Simulation summary

At the r²SCAN level, the (110) facet of Zr4NbGa3 in I4/mcm (Nb2Ga2-terminated, with 2 Zr beneath) shows a work function of 4.65 eV.

At the r2SCAN with HSE06 band edges level, a N atom occupying an O lattice site in Aurivillius-phase Bi2W2O9 in Pbcn (8d site (0.09, 0.47, 0.99)) shows a zero phonon line (electron capture at charge 0) of 2.38 eV, a relaxation energy (electron capture at charge 0) of 0.88 eV, a mean phonon energy (electron capture at charge 0) of 72 meV, a lower bound on the Huang Rhys factor (electron capture at charge 0) of 12.2, a classical barrier to nonradiative capture (electron capture at charge 0) of 0.64 eV and an emission peak if radiative (electron capture at charge 0) of 1.50 eV.